With RPBE on r2SCAN geometries, we obtain for Mg in an interstitial position (Mgᵢ) in Ti₂AlC (P6₃/mmc) (remark: not checked against measurements; it pushes an atom of Al off its site) an E_sol(Mg) vs. bulk Mg of 1.88 eV. With DD-r2SCAN, we obtain for the complex formed by Zn replacing Al and a missing O atom (ZnAl–VO) in α-Al₂O₃ (minimum-energy configuration at every charge state) (remark: the supercell may bias an open shell's anisotropy; not checked against measurements) a formation energy sensitivity to equibiaxial tensile strain in the (001) plane for the defect with charge 0, ∂E_form/∂ε of -95 meV/%, a lowest slope of formation energy vs. tensile strain among defect orientations, uniaxial stress along [100], charge 0 of -68 meV/% and a dE_f/dε for uniaxial stress ∥ [100] (ε > 0 in tension, q = 0, max. over orientations) of 7 meV/%. Calculations on the etch step (*P)2(*PCl)GaCl → the surface without it + GaCl(g) (GaCl leaving; once the site has reacted with 1 Cl2) on bare GaP(110) (1.25 nm² cell) with rev-vdW-DF2//r2SCAN+rVV10 (remark: not checked against measurements; it's only for a move to another site) yield a reaction energy with the adsorbed products as the final state of 1.42 eV. With r2SCAN ΔSCF, we obtain for an O atom (of a hydroxyl; neighbours Ga at 1.86 Å (which has 5 O), In at 2.11 Å (6 O); H at 1.015 Å; 1.01 Å from the defect) at interstitial H (charge +1; as a hydroxyl; nearest metals Ga at 2.3 Å, In at 2.7 Å, In at 2.7 Å, In at 2.9 Å and In at 2.9 Å) in amorphous mixed oxide of indium, gallium and zinc in the atomic proportions 3:1:2 (remark: a learned potential made the glass; includes a lasting rearrangement of the glass; without the cell's charged background, about 0.2 eV higher per unit of positive charge) an O 1s core-level binding energy shift relative to the O average in the defect-free film of 0.77 eV. Calculations on the reaction O-GeMe3* + H → O-GeMe2* + CH4 (ligand's removal by a hydrogen atom; following O-H* + GeMe4 → O-GeMe3* + CH4; the grafted Ge is bonded to one O of the surface) on α-cristobalite SiO2(101) with 4.9 single silanols per nm² (1.63 nm² cell) with rev-vdW-DF2//r2SCAN+rVV10 (remark: not checked against measurements) yield an E_act (adsorbed reactants → TS) of 0.39 eV, an E(TS) − E(separated reactants) of 0.36 eV, an activation barrier for the reverse reaction, starting from the adsorbed products of 1.78 eV and an overall barrier height including desorption, max(Ej − Ei) over all states i and later states j of 0.39 eV. With r2SCAN on HSE06 geometries, we obtain for the complex formed by Hf replacing La and a missing O atom (HfLa–VO) in hexagonal La₂O₃ (P-3m1) (charge -3, spin 1, on the O site with 4 La at a mean 2.39 Å, about Cs symmetry, nucleus: O with 1 Hf at 2.04 Å and 4 La at 2.36 to 3.16 Å, 4.58 Å from the atom with the most spin, mean of 2 alike) (remark: the ground state is unsure) a ¹⁷O NQCC of -2.00 MHz and a spin density integrated over the atom's Voronoi cell of 0.038 electrons. Calculations on Ta in an interstitial position (Taᵢ) in beta-Si₃N₄ (overall spin moment 3 μB when the defect charge is +2, 2 μB when it is +1) with HSE06 hybrid DFT (remark: such energies were too low in their lab check) yield a vertical emission energy for radiative electron capture at charge state +2 of 2.07 eV, a vertical excitation energy from the defect level to the CBM, initial charge state +1 of 3.29 eV, a vertical emission energy for radiative hole capture at charge state +1 of 2.47 eV and a vertical optical ionization energy, hole to the valence band, initial charge state +2 of 3.70 eV. With rev-vdW-DF2//r2SCAN+rVV10, we obtain for the reaction 1/2 H2(g) → H(surface) on (100) surface of Si₀.₅Ge₀.₅, reconstructed p(2×2) with buckled dimers and initially bare, after adsorbing 9.8 H per square nanometre (1.23 nm² slab cell) (remark: r2SCAN+rVV10 missed its lab check on metals; a rebuilt layer, which a real surface needn't reach; one random arrangement of the alloy) a mean differential reaction energy over the range from zero to this coverage of -0.46 eV and an average ΔE of reaction over the coverage range from 8.2 per nm² to the present coverage of -0.05 eV. With r2SCAN+rVV10, we obtain for a freestanding ZrO₂ membrane with (001) faces and 6 cation layers, derived from the polar oIII polymorph (Pca2_1) ([001] polar axis, chlorine replacing oxygen 2 for 1, 1 O replaced per 27 Å² on each face, face polarity from the unrelaxed cut) (remark: not checked against measurements; the film left that phase as it relaxed, and what it became depends on the search; rough, as the bare film leaves this phase) an oxygen-to-chlorine substitution energy of the bare film per O replaced by 2 Cl (reactant HCl, byproduct H₂O, negative if favorable) of -1.050 eV. Calculations on the complex formed by Mg replacing Al and H in an interstitial position (Mg_Al–Hᵢ) in rhombohedral LaAlO₃ (R-3c) (minimum-energy configuration at every charge state) with DD-r2SCAN (remark: not checked against measurements) yield a (+/0) CTL above the VBM of 0.59 eV. With DFT-LDA, we obtain for the polar Pca2₁ phase of Hf₀.₇₅Zr₀.₂₅O₂ with 3.12 cat.% Si (fully relaxed Hf₂₃Zr₈SiO₆₄ supercell, one special quasi-random structure) (remark: not checked against measurements) a lattice parameter a of 5.199 Å, a lattice constant b of 4.972 Å and a lattice parameter c of 4.994 Å. Calculations on the recoil ejection of F from the surface of monolayer MoS₂ with 1.4 F per nm² added (1.40 nm² slab at 0 K, outermost F with 1 bond to substrate S, launched at 2.715 eV along the outward normal, single run) with r2SCAN molecular dynamics yield a F restoring force (t = 10.26 fs) of 1.74 eV/Å, a F restoring force (t = 23.44 fs) of 1.43 eV/Å, a F restoring force (t = 40.62 fs) of 0.56 eV/Å, a F restoring force (t = 60.23 fs) of 0.09 eV/Å and a F restoring force (t = 79.84 fs) of 0.08 eV/Å. With r2SCAN meta-GGA, we obtain for the recoil ejection of Hf from the surface of monoclinic-phase HfO₂ (-111), bare prior to replacing O with 2 Cl (3.1 per square nanometre) (0 K, 1.31 nm² cell, Hf kicked outward along the normal, 5 Hf-O and 1 Hf-Cl bonds to the surface, 2.63 Å below the topmost atom) (remark: not checked against measurements) an unrelaxed binding energy of Hf (cost of removal as a neutral atom, all atoms fixed) of 23.72 eV. With LC-ωPBE-D3(BJ)/SMD//B3LYP-D4 with no outer waters, we obtain for the aqueous ligand exchange reaction [WO₂(C₂O₄)(OH)₂]²⁻ + C₂H₂O₄ → [WO₂(C₂HO₄)(C₂O₄)(OH)]²⁻ + H₂O (ligand, in any protonation state: oxalate) (remark: not checked against measurements, and ωB97M-V/SMD's mean absolute error on binding constants is 9.3 log units) a log Keq at 25 °C of 5.8. Calculations on an In atom (bonded to 5 O; 2.85 Å from the defect) at two interstitial H from a split H2 (charge 0; as one H on metal and a hydroxyl; the metals nearest to either H are In at 1.8 Å, Zn at 2.3 Å, Zn at 2.4 Å, In at 2.8 Å and In at 2.8 Å) in amorphous In-Zn oxide (In:Zn = 5:1) with HSE06 on r2SCAN geometries (remark: such values missed their lab check, which had only other elements; a learned potential made the glass) yield a ¹¹⁵In NMR quadrupolar coupling parameter C_Q of -266 MHz. Calculations on an H interstitial near the interface of pseudomorphic Al₀.₅Ga₀.₅N with GaN(0001) (0.1 Å into the Al0.5Ga0.5N from interface 2, the N face, (000-1), of GaN against Al0.5Ga0.5N, bonded to 1 Ga + 1 N at charge +1, bonded to 2 Al + 1 Ga at charge -1) with r2SCAN meta-GGA (remark: one site in one model; the same calculation in HSE06 missed its lab check) yield a (+1/-1) charge transition level above the VBM of GaN of 2.10 eV.